a-InGaZnO4:H_i / HSE06 (relaxed in HSE06) (remark: a learned potential made the glass; not checked against measurements; the RPA puts such levels lower in energy; some of its traps are shallow in r2SCAN, and may ionise in a larger cell) / sample-to-sample standard deviation of the ε(+1/-1) charge transition level, each charge state at its most stable site 0.17 eV